Computed values

When CaVO3 (R3c) (on the lattice of CaNbO3) is calculated with PBEsol, the DOS near E_F (about ±0.2 eV) is 0.406 states/eV per atom, the spin polarization near E_F is 98.79 % and the highest spin moment of any atom is 0.815 Bohr magnetons.
We ran r²SCAN+SOC on Cu3Nb (P63/mmc, hexagonal) and found that its DOS near E_F (about ±0.2 eV) is 0.890 states/eV per atom.
When CdZnCuTi (Pmmm, orthorhombic) (lattice parameters set to TiCuZnAl values) is calculated with optB88-vdW, the DOS near E_F (about ±0.2 eV) is 1.097 states/eV per atom and the avg. Fermi velocity v_F is 2.947 10⁵ m/s.
When AlSrF6 (Fm-3m, cubic) (biaxial ε_∥ = +1.2%, (001) plane) is calculated with r²SCAN+D3(BJ), the DOS near E_F (about ±0.2 eV) is 1.704 states/eV per atom.
We ran TM on Ag2NiGeS4 (I-4) and found that its DOS near E_F (about ±0.2 eV) is 0.468 states/eV per atom, its spin polarization near E_F is -90.91 % and its highest spin moment of any atom is 1.158 Bohr magnetons.
We ran r²SCAN+SOC on Y2LaNO2 (P-3m1, trigonal) (remark: doubtful: the average over energy may be far from the value at the Fermi level itself, and can even change the other way) and found that its DOS near E_F (about ±0.2 eV) is 0.193 states/eV per atom.
We ran HSE06 on ZrMoGe2Sb2 (P4mm) and found that its DOS near E_F (about ±0.2 eV) is 0.219 states/eV per atom.
When ZrTiHf2N4 (P2/m, monoclinic) is calculated with optB86b-vdW, the DOS near E_F (about ±0.2 eV) is 0.371 states/eV per atom.
We ran r2SCAN on TiZr2Mg (P4/mmm, tetragonal) and found that its DOS near E_F (about ±0.2 eV) is 0.805 states/eV per atom and its avg. Fermi velocity v_F is 2.796 10⁵ m/s.
We ran vdW-DF on HgPb3S4 (P4/mmm, tetragonal) and found that its DOS near E_F (about ±0.2 eV) is 0.043 states/eV per atom, its Voigt–Reuss–Hill shear modulus is 25.15 GPa, its Young's modulus E in the Hill approximation is 64.01 GPa, its c11 is 76.69 GPa, its c12 is 40.37 GPa and its c13 is 20.06 GPa.
When AlNb2N (R-3m, rhombohedral) is calculated with BLYP, the DOS near E_F (about ±0.2 eV) is 0.721 states/eV per atom and the avg. Fermi velocity v_F is 2.486 10⁵ m/s.
When ScLuLa6O2 (Fm-3m, cubic) (biaxial ε_∥ = -0.5%, (001) plane) is calculated with PBEsol, the DOS near E_F (about ±0.2 eV) is 0.844 states/eV per atom, the E_strained − E_unstrained is 0.439 meV/atom and the ⟨σ_∥⟩ (tension positive) is -0.553 GPa.
We ran PBEsol on Ir2CoTa (I-4m2, tetragonal) and found that its DOS near E_F (about ±0.2 eV) is 0.905 states/eV per atom, its avg. Fermi velocity v_F is 2.709 10⁵ m/s, its Voigt–Reuss–Hill shear modulus is 162.4 GPa, its Young's modulus E in the Hill approximation is 416.5 GPa, its c11 is 473.1 GPa and its c12 is 261.7 GPa.
We ran r²SCAN+rVV10 on AlIr2Mn (Fm-3m, cubic) (lattice parameters set to MnCo2Al values) and found that its DOS near E_F (about ±0.2 eV) is 0.457 states/eV per atom, its avg. Fermi velocity v_F is 3.133 10⁵ m/s, its spin polarization near E_F is 99.12 % and its highest spin moment of any atom is 3.354 Bohr magnetons.
When CuFr2Cl5 (P4/mmm, tetragonal) is calculated with v2-sregTM, the DOS near E_F (about ±0.2 eV) is 0.440 states/eV per atom, the spin polarization near E_F is 66.80 % and the highest spin moment of any atom is 0.348 Bohr magnetons.
When AgCuHf (I4mm, tetragonal) (lattice parameters set to HfAuAg values) is calculated with PBEsol, the DOS near E_F (about ±0.2 eV) is 0.564 states/eV per atom, the avg. Fermi velocity v_F is 2.395 10⁵ m/s, the free-carrier plasma energy averaged over all directions is 2.626 eV, the ω_p (basal plane) is 2.787 eV, the intraband plasma energy for polarisation parallel to the c axis is 2.270 eV and the mean ρ_0 × λ over crystal directions is 22.25 10⁻¹⁶ Ω m².
We ran v2-sregTM on A15 trichromium silicide (biaxial ε_∥ = -1.2%, (110) plane) and found that its DOS near E_F (about ±0.2 eV) is 0.670 states/eV per atom.
We ran HSE06 on GaNiLa2 (Amm2, orthorhombic) and found that its DOS near E_F (about ±0.2 eV) is 0.739 states/eV per atom and its avg. Fermi velocity v_F is 3.824 10⁵ m/s.
When Ru2La2GeSi (P4mm, tetragonal) (P = 6 GPa) is calculated with r2SCAN, the DOS near E_F (about ±0.2 eV) is 0.728 states/eV per atom.
When AlPtGe (F-43m, cubic) (lattice parameters set to PtAlSn values) is calculated with HSE06, the DOS near E_F (about ±0.2 eV) is 0.309 states/eV per atom and the avg. Fermi velocity v_F is 10.11 10⁵ m/s.
We ran HSE06 on AgSrSi3 (I4mm, tetragonal) (biaxial ε_∥ = -1.2%, (110) plane) and found that its DOS near E_F (about ±0.2 eV) is 0.196 states/eV per atom, its E_strained − E_unstrained is 2.316 meV/atom and its ⟨σ_∥⟩ (tension positive) is -1.576 GPa.
When Sn2Ag (Fm-3m, cubic) (under biaxial strain of +1.6% in the (111) plane, other dimensions fixed) is calculated with r²SCAN+SOC (remark: doubtful), the DOS near E_F (about ±0.2 eV) is 0.506 states/eV per atom and the avg. Fermi velocity v_F is 10.36 10⁵ m/s.
When Ga2ZnPt2 (P-3m1, trigonal) is calculated with rev-vdW-DF2, the DOS near E_F (about ±0.2 eV) is 0.298 states/eV per atom.
When tantalum digermanide (Fddd, orthorhombic) is calculated with PBEsol, the DOS near E_F (about ±0.2 eV) is 0.381 states/eV per atom.
We ran vdW-DF-cx on Al2Sc6O (Fm-3m, cubic) and found that its DOS near E_F (about ±0.2 eV) is 1.003 states/eV per atom.
When Zn3Cu2Y (P6/mmm, hexagonal) is calculated with LDA, the DOS near E_F (about ±0.2 eV) is 0.456 states/eV per atom.
We ran r2SCAN on PdSc3C (I4/mcm, tetragonal) and found that its DOS near E_F (about ±0.2 eV) is 0.935 states/eV per atom.
We ran MS2 on Ir4Nb (I4/m, tetragonal) and found that its DOS near E_F (about ±0.2 eV) is 0.800 states/eV per atom.
We ran r2SCAN on PdAu4Sn (C2/m) (+0.75% biaxial strain in the (010) plane) and found that its DOS near E_F (about ±0.2 eV) is 0.325 states/eV per atom, its E_strained − E_unstrained is 0.584 meV/atom and its ⟨σ_∥⟩ (tension positive) is 0.687 GPa.
When Pd3Ca2Si (R-3m, rhombohedral) (under biaxial strain of +2% in the (11-20) plane, other dimensions fixed) is calculated with HSE06, the DOS near E_F (about ±0.2 eV) is 0.187 states/eV per atom, the E_strained − E_unstrained is 10.17 meV/atom and the ⟨σ_∥⟩ (tension positive) is 4.242 GPa.
When ScCoC2 (Amm2) (on the lattice of YCoC2) is calculated with revTPSS, the DOS near E_F (about ±0.2 eV) is 0.449 states/eV per atom and the avg. Fermi velocity v_F is 2.583 10⁵ m/s.
When In4Cu2Ni (R-3m, rhombohedral) (under biaxial strain of +3% in the (0001) plane, other dimensions fixed) is calculated with AM05, the DOS near E_F (about ±0.2 eV) is 0.452 states/eV per atom, the E_strained − E_unstrained is 17.52 meV/atom and the ⟨σ_∥⟩ (tension positive) is 4.519 GPa.